{"compound": "hexagonal TaMo2N3", "space_group": "P-6m2, #187", "method": "PET-MAD-S 1.6 (machine-learned potential)", "formation energy per atom [eV atom⁻¹]": -0.7}